First-principles data

[PBEsol + transition-state theory with r²SCAN vibrations] orthorhombic YSi [Cmcm], at stoichiometry (remark: the same calculation in r2SCAN missed its lab check on diffusion in compounds; a lower path may exist): Ea of the net-transport (non-tracer) diffusivity of Y along a at 300 °C = 4.42 eV, log10 of the mass-transport (non-tracer) diffusion coefficient of Y along the a axis in cm²/s at 100 °C = -60.4, log10 of the mass-transport (non-tracer) diffusion coefficient of Y along the a axis in cm²/s at 300 °C = -39.5, log10 of the mass-transport (non-tracer) diffusion coefficient of Y along the a axis in cm²/s at 400 °C = -33.7